Crystal & Symmetry & Case & Functional & ⟨d(H–Al)⟩ (defect H, 2 neighbors, 100-site cell, 1 k-point) [Å] \\
\hline
θ-Al$_{2}$O$_{3}$ & C2/m, no. 12 & complex formed by a Hf-for-Al substitution and H at an interstitial site ($\mathrm{Hf_{Al}}$–$\mathrm{H_{i}}$), q = 0, point group Cs & HSE06 at r2SCAN's lattice & 1.787 \\